Computed values

P2OS2 [C2/m] by r2SCAN+D3(BJ) → conduction-band effective mass 0.47 m_0
BiO$_6$Pb$_2$Ta [P4/mmm, tetragonal] by MACE-MPA-0 (machine-learned potential) → frequency of the lowest Γ-point optical mode (negative values denote imaginary frequencies) -248.4 cm⁻¹
HP1-S$_2$Si [P2$_1$/c, monoclinic], +2.4% [010]/[100] shear strain by evGW0@r2SCAN → computed lowest direct band-gap energy E$_{dir}$ 5.403 eV
AgAuCu$_4$Y$_6$ [I4/mmm, tetragonal] by DFT (r2SCAN) → enthalpy of formation -0.37 eV per atom
As$_3$Ga$_6$InN$_4$ [R3m, rhombohedral], (0001) in-plane biaxial strain of +1%, no out-of-plane cell relaxation by DFT-PBEsol → density of states within about 0.4 eV of the Fermi energy 0.119 states/eV per atom, total energy per atom referenced to zero strain 2.300 meV per atom, ⟨σ$_∥$⟩ (tension positive) 2.166 GPa
C$_6$H$_4$N$_2$Se [P2$_1$/c, monoclinic], under an applied pressure of 6 GPa by HSE06+D3(BJ) → computed lowest direct band-gap energy E$_{dir}$ 3.778 eV
Al$_2$N$_4$ZnZr [Pm, monoclinic] by HSE06@PBE → computed lowest direct band-gap energy E$_{dir}$ 3.804 eV
Hf$_2$InMo [P4/mmm, tetragonal] by MACE-MPA-0 (machine-learned potential) → enthalpy of formation -0.22 eV per atom